Calculated properties

When bis(cyclopentadienyl)dimethylhafnium adsorbed on amorphous SiO2 with 4.1 OH per nm² (1.45 nm² cell) is calculated with ωB97M-V//r2SCAN+rVV10 (remark: not checked against measurements; one patch of a glass that a learned potential made; the slab has a lower form), the molecular ΔE_ads (negative for binding) is -1.30 eV.